Computed values

Crystal  Space group  Case  Functional  Remark  Result
YMg2O2(PO4)  C2/c  -  r2SCAN+rVV10  -  average volume per atom 12.0 A^3/atom
Ti₂SeS₂  P1̄, triclinic  -  r2SCAN+rVV10  -  E_form -1.58 eV/atom
ScRuSn₂  P4/nmm, tetragonal  -  DFT-r2SCAN  -  theoretical density 7.61 g/cm^3; decomposition energy ΔEd (compound minus competing phases) 76 meV atom⁻¹; cohesive energy per atom 4.63 eV/atom; density of states at the Fermi energy 0.48 per eV per atom
Bi₂CrSbS₆  P2₁/m, monoclinic  -  DFT-r2SCAN  -  E_form -0.54 eV/atom
LiMg2Fe3Te6  P-31m  -  DFT-r2SCAN  -  average volume per atom 24.0 A^3/atom
Nd₂FeIrO₆  P2₁/c, monoclinic  -  DFT-r2SCAN  4f moments left out  largest atom-resolved magnetic moment 3.78 μB; spontaneous magnetization 0.00 T; energy by which FM order is favored over the best competing order -18.1 meV per magnetic atom
La2VO5  Pnma  -  r2SCAN+U  -  E_form -3.40 eV/atom
B₃PS₂  R3m, rhombohedral  -  derived from diffusion Monte Carlo on cohesion (with LDA's fixed nodes) and from the RPA on formation and cohesion (on r2SCAN's orbitals)  -  cohesive-energy deficit in the random-phase approximation (RPA) 0.29 eV/atom
NbMnSi  Pnma, orthorhombic  -  DFT-r2SCAN  -  largest atom-resolved magnetic moment 2.39 μB; spontaneous magnetization 0.58 T; abs(P(EF)) 27 %; energy by which FM order is favored over the best competing order 41 meV per magnetic atom
RuIrO₃  Pm, monoclinic  -  DFT-r2SCAN  -  net spin moment 0.01 μB per atom
In2MoO5  P21/c  -  r2SCAN+U  -  theoretical density 6.91 g/cm^3; decomposition energy ΔEd (compound minus competing phases) 75 meV atom⁻¹
Li₂NiSn  F4̄3m, cubic  -  DFT-r2SCAN  -  bulk modulus B0 70 GPa
cristobalite-type BPO4  I-4  (100) surface  r2SCAN+rVV10  -  ionization energy 9.24 eV
LiGaSn₂P₄  I4̄, tetragonal  -  DFT-HSE06  -  calculated direct gap Eg^dir 1.70 eV; theoretical density 3.98 g/cm^3; decomposition energy ΔEd (compound minus competing phases) 25 meV atom⁻¹
GaV2O4  I41/amd  -  r2SCAN+U  -  largest atom-resolved magnetic moment 1.84 μB; spontaneous magnetization 0.00 T; energy by which FM order is favored over the best competing order -155 meV per magnetic atom
BaMnGe  P4/nmm, tetragonal  -  DFT-r2SCAN  -  E_form -0.54 eV/atom
TaNb4Fe4Si4  I4/m  (120) surface  DFT-r2SCAN  -  E_surf 2.91 J m⁻²
NaSbN₂  I4̄2d, tetragonal  (101) surface plane  DFT-r2SCAN  -  E_surf 1.49 J m⁻²
La3GdO  Pm-3m  (100) surface  r2SCAN+rVV10  -  E_surf 0.97 J m⁻²
Zn₃SnO₅  Pmn2₁, orthorhombic  -  r2SCAN+rVV10  -  theoretical density 6.23 g/cm^3; cohesive energy per atom 4.27 eV/atom
Ba₂MoSnAs₄  P2₁, monoclinic  -  DFT-r2SCAN  -  theoretical density 5.66 g/cm^3; cohesive energy per atom 3.70 eV/atom; density of states at the Fermi energy 0.404 per eV per atom
Ba₂NiRuTe₆  P1̄, triclinic  -  DFT-r2SCAN  -  E_form -0.96 eV/atom
V2SiO4  Pnma  -  r2SCAN+U  -  theoretical density 4.16 g/cm^3; decomposition energy ΔEd (compound minus competing phases) 27 meV atom⁻¹
Ni₅O₈  R3̄m, rhombohedral  -  r2SCAN+U  -  shear modulus μ 75 GPa; Young's modulus of elasticity 189 GPa
Zr₃O₂  Cmc2₁, orthorhombic  -  PET-MAD, harmonic, on a structure that the potential relaxed and DFT didn't  -  lowest Γ-point optical phonon frequency from a machine-learned potential (negative if imaginary) 64 cm-1; highest zone-centre mode wavenumber from an ML force field neglecting LO/TO splitting 582 cm-1; lowest phonon frequency at cell-doubling wavevectors from a machine-learning potential (negative if imaginary) 34 cm-1; imaginary soft-mode frequency from an ML potential (most negative value, 0 if none) 0 cm-1; maximum phonon frequency (machine-learning potential) 582 cm-1; ⟨ωph⟩ (ML potential) 272 cm-1
MgSc₂SiN₄  P2₁/m, monoclinic  -  DFT-r2SCAN  -  average volume per atom 11.4 A^3/atom
Fe₆H  P4/mmm, tetragonal  -  DFT-r2SCAN  -  theoretical density 7.69 g/cm^3; decomposition energy ΔEd (compound minus competing phases) 24 meV atom⁻¹; cohesive energy per atom 4.31 eV/atom; density of states at the Fermi energy 0.51 per eV per atom
Ti₄Ta₂C₅  C2/m, monoclinic  -  DFT-r2SCAN  -  bulk modulus B0 231 GPa
Ti₆IrCu  P4̄m2, tetragonal  -  DFT-r2SCAN  the magnetic order is undecided  largest atom-resolved magnetic moment 0.39 μB; spontaneous magnetization 0.00 T; abs(P(EF)) 0.00 %
GdFeO3-type BiRhO₃  -  -  the RPA on formation and cohesion (on r2SCAN's orbitals)  -  formation energy in the random phase approximation -1.06 eV/atom; cohesive energy E_coh from ACFDT-RPA 4.17 eV/atom
VAu₅BeSb₃  Fmmm, orthorhombic  -  r2SCAN+rVV10  -  largest atom-resolved magnetic moment 1.59 μB; spontaneous magnetization 0.00 T; abs(P(EF)) 0.00 %; energy by which FM order is favored over the best competing order -129 meV per magnetic atom
ZrSnW3N6  P-3  -  r2SCAN+rVV10  -  theoretical density 9.86 g/cm^3; cohesive energy per atom 6.53 eV/atom; density of states at the Fermi energy 0.051 per eV per atom